DFT results

Compound & Space group & Theory & Result \\
\hline
V2MnFe & No. 225 & r2SCAN & plasma energy ħω_p 4.56 eV; RMS Fermi velocity 5.19 ×10⁵ m/s; ρλ 12.9 ×10⁻¹⁶ Ω m²; spin polarization of the current 86 % \\
Sb2OF8 & P2/c & r2SCAN+rVV10 & effective mass of holes at 2° to the a-axis 15 m0 \\
TlBiGeS3 & No. 11 & HSE06 & computed energy band gap 1.04 eV \\
Ni6RhZn2 & No. 12 & r2SCAN & net magnetization 0.40 μ_B/atom \\
CaTi2Pd9 & No. 123 & r2SCAN & mean Ca Bader volume 11.3 Å^3; mean Ti Bader volume 9.6 Å^3; mean Pd Bader volume 17.3 Å^3 \\
Ti2NbSe6 & C2/m & r2SCAN+rVV10 & CIELAB lightness L* 60; a* (CIELAB colour) 18; b* value 5; C* 18 \\
Y5Mg4Ga & No. 123 & r2SCAN & ε″ (interband, 0.5 eV) 47; ε″ (interband, 0.75 eV) 26; ε″ (interband, 1 eV) 30; ε″ (interband, 1.25 eV) 24; ε″ (interband, 1.5 eV) 23; ε″ (interband, 2 eV) 16 \\
BaCo6Ga12 & R-3m & r2SCAN & highest spin moment in any atom-centred sphere 0.79 μB \\
Sc4RhGa2Al & No. 166 & r2SCAN & EFG tensor eigenvalue Vzz for Rh 4.48 ×10²¹ V/m²; EFG asymmetry parameter η at the Rh site 0.00; EFG tensor eigenvalue Vzz for Ga 0.57 ×10²¹ V/m²; EFG asymmetry parameter η at the Ga site 0.00; modulus of the gallium nuclear quadrupole coupling e²Qq/h 2.34 MHz; highest NQR transition frequency for Ga 1.17 MHz \\
Ti5PdZn2 & I4/mmm & r2SCAN & R at λ = 450 nm 50 %; R at λ = 550 nm 48 %; R at λ = 633 nm 54 %; R at λ = 650 nm 56 % \\
C8H7BF3K & No. 29 & r2SCAN+rVV10 & bulk/shear modulus ratio 1.91; longitudinal speed of sound 3.41 km s⁻¹; transverse sound velocity 1.89 km s⁻¹; mean acoustic wave velocity 2.10 km s⁻¹; Debye temperature 279 K; lower limit of lattice thermal conductivity 0.79 W/(m·K) \\
W2B3 & No. 44 & r2SCAN & free-carrier plasma energy without interband screening 5.60 eV; minimum unscreened ħω_p over polarizations 5.40 eV; localized surface plasmon resonance quality factor −ε1/ε2 at 633 nm 0.01; solar-weighted absorptance of an optically thick sample 42 %; visible light transmittance of a 10 nm film 24 %; hyperbolic bandwidth 0.00 eV \\
Mg3Ag2In & P4/mmm & r2SCAN & mean Mg Bader volume 6.7 Å^3; mean Ag Bader volume 30.9 Å^3; mean In Bader volume 35.2 Å^3 \\
NbCrB & No. 62 & r2SCAN & free-carrier plasma energy without interband screening 3.35 eV; minimum unscreened ħω_p over polarizations 2.93 eV; first (lowest) plasmon energy 22.46 eV; solar-weighted absorptance of an optically thick sample 42 %; visible light transmittance of a 10 nm film 17 %; hyperbolic bandwidth 0.00 eV \\
K2EuP4O12 & No. 82 & r2SCAN & modulus of the europium nuclear quadrupole coupling e²Qq/h 13.1 MHz; highest NQR transition frequency for Eu 3.93 MHz; EFG tensor eigenvalue Vzz for P -8.13 ×10²¹ V/m²; EFG asymmetry parameter η at the P site 0.60 \\
K2Cu(CO3)(PO4) & No. 2 & r2SCAN & net magnetization 0.00 μ_B/atom \\
Ca4MgTe5 & R-3m & r2SCAN+rVV10 shifted to the HSE06 gap & n⊥c (λ = 589 nm) 2.66; refractive index for 589 nm light polarised parallel to the c-axis 2.67 \\
C6H16I2N2Pt & C2/c & r2SCAN+rVV10 & average QTAIM charge of N -1.01 e; average QTAIM charge of H 0.05 e; average QTAIM charge of Pt 0.29 e; average QTAIM charge of C 0.27 e; average QTAIM charge of I -0.35 e \\
ScMnZn11 & C2/m & r2SCAN & EFG tensor eigenvalue Vzz for Sc -1.70 ×10²¹ V/m²; EFG asymmetry parameter η at the Sc site 0.67; modulus of the scandium nuclear quadrupole coupling e²Qq/h 9.06 MHz; highest NQR transition frequency for Sc 1.85 MHz; EFG tensor eigenvalue Vzz for Mn -1.52 ×10²¹ V/m²; EFG asymmetry parameter η at the Mn site 0.57 \\
FrAu3S2 & P-3m1 & r2SCAN+rVV10 & me* (DOS) 0.75 m0; Nc at room temperature 1.6e+19 cm⁻³; energy separation between the two lowest conduction bands 0.96 eV; effective mass of a hole (m*h) 0.66 m0; density-of-states mass md* for holes 1.2 m0; Nv at room temperature 3.3e+19 cm⁻³ \\
KGe3AsP2 & No. 26 & r2SCAN+rVV10 & EFG tensor eigenvalue Vzz for K -2.28 ×10²¹ V/m²; EFG asymmetry parameter η at the K site 0.62; modulus of the potassium nuclear quadrupole coupling e²Qq/h 3.32 MHz; highest NQR transition frequency for K 1.76 MHz; EFG tensor eigenvalue Vzz for As -7.23 ×10²¹ V/m²; EFG asymmetry parameter η at the As site 0.46 \\
Zr6TaIn5 & No. 65 & r2SCAN & per-atom electron population of the occupied Zr(4d) states 3.1; band center ε_4d − EF of occupied Zr states -1.56 eV; per-atom electron population of the occupied Ta(5d) states 4.0; band center ε_5d − EF of occupied Ta states -1.31 eV; per-atom electron population of the occupied In(5s) states 1.1; band center ε_5s − EF of occupied In states -6.13 eV \\
La6Ge3Se14 & No. 143 & HSE06 & computed energy band gap 1.78 eV \\
HfMoP & P-62m & r2SCAN & average QTAIM charge of Hf 1.57 e; average QTAIM charge of Mo -0.04 e; average QTAIM charge of P -1.53 e \\